First-principles data

We ran GGA-PBEsol on ScPb intermetallic (space group Cmcm, #63) and found that its lowest optical phonon at the zone centre (negative if imaginary) is 40.11 cm⁻¹.